{"formula": "3-atom rhodium nucleus on the clean IrO2(110) surface", "case": "lowest-energy structure lying parallel to the surface", "xc": "r2SCAN+rVV10", "remark": "may include a change of the surface itself; the thin slab distorts", "shortest Rh-Rh distance within the cluster [Å]": 2.48, "shortest distance to a surface O atom [Å]": 2.00, "net Bader charge on the cluster [e]": 1.20, "net Hirshfeld spin moment on the cluster [μB]": 3.5, "adhesion energy against the free cluster frozen in this shape (positive if bound) [eV]": 7.99}